Calculated properties

| formula | space group | case | theory | remark | result |
|---|---|---|---|---|---|
| CH3-terminated Si(111) (one CH3 per surface Si atom) | - | surface Si atom (bonded to C and 2 Si, and to O of the adsorbate; 1.8 Å below the adsorbate-free surface's top heavy atom; one of 2 alike) beside reacted RuO4 (split into HORu (with H from the slab, on C) and 3 × O (on Si)), coverage 0.87 per nm² | HSE06 ΔSCF on r²SCAN+rVV10 geometries | its lab check passed, but had no case like this; other products may be lower | Si 2p3/2 core-level binding energy (CLBE, from the surface's pre-adsorption vacuum level, aligned to one measured peak) 103.83 eV; Si 2p3/2 binding energy shift relative to the substrate peak 0.68 eV |
| restructured bare β-Si3N4(0001) surface | - | one impact of a neutral 5 eV Cl atom, incident along the normal, aimed at a point 0.1 Å from the highest Si atom, on a line that passes 0.10 Å from Si 0.6 Å below the top and 1.66 Å from N at the top, slab at 0 K, depths below the host's highest atom, negative above it | r²SCAN molecular dynamics | one trajectory, not a mean | substrate kinetic energy Ek at 1.3 fs 0.00 eV; substrate kinetic energy Ek at 13 fs 0.02 eV; substrate kinetic energy Ek at 24.4 fs 0.10 eV; substrate kinetic energy Ek at 36 fs 0.39 eV; substrate kinetic energy Ek at 40.4 fs 1.16 eV; substrate kinetic energy Ek at 76.9 fs 2.49 eV |
| quartz (SiO2) | #154 | (C_Si + H_i) complex, net spin 0 μB at charge +1 and 1 μB at charge 0, in a metastable form at charge 0 | HISS + one-dimensional multiphonon theory with HSE06 coupling | one charge is never the lowest (negative U); one vibration describes it poorly; depends on where the coupling is taken; such values missed their lab check badly, and real capture can be far faster | σp (direct multiphonon, 300 K, q = 0) 4.9e-24 cm² |
| hydrogen-passivated Si0.5Ge0.5(100)-2×1 surface with a single H bonded to every dimer atom | - | etch step (*Si)GeF3 + HF(g) + H2O(g) → *SiH + GeF4(g) + H2O(g) (HF breaking the last Ge-Si back bond, with H2O as the proton's relay; once the site has reacted with 2 HF), at the Ge that starts bonded to F at 1.73, F at 1.75, F at 1.75 and Si at 2.39 Å, whose 2.39 Å bond breaks, 1.22 nm² cell | HSE06-D3(BJ)//r²SCAN+rVV10 | not checked against measurements; one random arrangement of the alloy | E_coads (both molecules before reaction, negative when bound) -0.92 eV |
| non-crystalline In–Ga–Zn oxide with [In]:[Ga]:[Zn] = 3:1:1 | - | O atom (bonded to 2 In, 1 Ga and 1 Zn; 3.11 Å from the defect) at an O vacancy (charge 0; the missing O was bonded to 2 In and 2 Zn; nearest metals Zn at 1.4 Å, Zn at 1.5 Å, In at 2.4 Å, In at 2.6 Å and Zn at 3.6 Å) | r²SCAN | such values missed their lab check; a learned potential made the glass | ¹⁷O NMR quadrupolar coupling parameter C_Q 2.85 MHz; asymmetry parameter of the nuclear quadrupole interaction 0.33 |
| TiAl2 | #65 | (N_i + V_Al) complex, vacancy on the 4j Al site, with the a axis shorter than b | LAK + defect scattering theory | not checked against measurements | Δρ0,avg/c in the dilute limit 33.9 μΩ cm per at.% |
| Ni(CH2CHCH2)2* → Ni(CH2CHCH2)* + CH2CHCH2* on the Ni/Si-terminated NiSi(111) surface with 7.8 preadsorbed Ni atoms/nm² | - | 1.16 nm² cell | optB88-vdW//rev-vdW-DF2 | the same calculation in rev-vdW-DF2 missed its lab check on clean surfaces' barriers; the barrier may be far too high, as the path may not begin at the reactant's lowest pose | ETS relative to the gas-phase reactant -3.39 eV |
| HCl adsorbed on Ni-terminated δ-Ni2Si(100) (axes b < a < c) precovered with 5.7 Cl per nm² | - | 1.05 nm² cell | rev-vdW-DF2 | an adsorbed state may be short-lived | net atoms-in-molecules (AIM) charge of the adsorbate 0.03 e; work function change upon adsorption, ΔΦ -0.26 eV; wavenumber of the stiffest harmonic adsorbate mode 1975 1/cm |
| AlRh | #221 | calcium impurity atoms dissolved, rich limits set by the pure elements or spontaneous vacancies, ignoring other compounds | optB86b-vdW on r²SCAN geometries | the same calculation in r2SCAN missed its lab check; this route is in doubt | Q (V_Al mechanism, equilibrium, Rh-rich, from the most stable site) 1.89 eV; equilibrium activation energy Q for diffusion via Al vacancies in the Al-rich limit, measured from its lowest-energy site 3.62 eV |
| Ru(CO)5 on Al-terminated RuAl(100) with a preadsorbed CH3 density of 6.2 × 10¹⁴ cm⁻² | - | 1.61 nm² cell | rev-vdW-DF2 | - | net atoms-in-molecules (AIM) charge of the adsorbate -3.28 e; work function change upon adsorption, ΔΦ 0.15 eV; wavenumber of the stiffest harmonic adsorbate mode 2055 1/cm |
| zincblende ZnS(110) surface with one H2S adsorbed per surface Zn atom and 1/3 of the molecules dissociated to SH + H | - | band of the rock of CH3 bonded to Si (the highest in wavenumber of 3 such; 3 modes per cell) at the reacting site after the step S-H* + SiMe3(NMe2) → S-SiMe3* + HNMe2, 1.2 nm² cell | PBEsol | not checked against measurements; the product may have lower forms | surface-normal component of the infrared intensity per cell 84 km/mol |
| α-Al2O3 | R-3c | Cl on O's site next to La on Al's site, charge 0, spin 1/2, about C1 symmetry, nucleus: Al with 5 O at 1.79 to 1.95 Å and 1 Cl at 2.25 Å, 3.4 Å from the atom with the most spin | PBEsol on HSE06 geometries | this charge is never the stable one | Voronoi spin population of the atom 0.013 electrons |
| Ru(0001)-p(2×2)-O (θ = 1/4, hcp sites) | - | F atom (bonded to Si; one of 2 alike) of intact adsorbed SiF2, coverage 0.99 per nm² | PBEsol ΔSCF on r²SCAN+rVV10 geometries | its lab check passed, but had no case like this; a bond of the surface opens | F 1s core-level binding energy (CLBE, Fermi-level reference, aligned to one measured peak) 685.09 eV |
| ordered Sc0.125Al0.875N | #8 | Mo_i center, an ordered alloy, in the growth that favours it most, with chemical potentials relative to the elements of 0 eV for Mo | r²SCAN with HSE06 band edges | a lower state may be missing; not converged with the cell's size; not checked against measurements | E_form at the VBM (q = -2) 19.19 eV |
| perovskite KNbO3 | - | (110) film at +2% biaxial strain, space group Cm, pseudocubic axes a ≤ b | LDA | the same calculation in r2SCAN+rVV10 missed its lab check; functionals give different space groups; the cell is polar, so this may be a frozen ferroelectric's response; one mode may be slightly unstable; r2SCAN+rVV10 missed a lab check of how strain shifts anatase's soft mode | frequency of the a-polarised soft phonon 156 1/cm; frequency of the b-polarised soft phonon 156 1/cm; soft-mode wavenumber along c 162 1/cm; soft-mode share of the a-axis lattice permittivity 0.50; proportion of the ionic dielectric response along b arising from the soft phonon 0.50; soft-mode fraction of the ionic dielectric constant along c 0.12 |
| C | #227 | (O_C + V_C) complex, net spin 2 μB at charge 0 and 3 μB at charge -1 | HISS | the spin is unsure; such values missed their lab check | free-to-bound emission linewidth at 0 K (hole capture in charge state -1) 0.38 eV |